formula, symmetry, theory, θ_D from elastic constants [K], measured
RuAl (ruthenium aluminide), P6_3/mmc, DFT-PBEsol, 421.0, -
ferroselite (iron diselenide), -, DFT-PBEsol, 486.2, Debye temperature 366 K (calorimetric)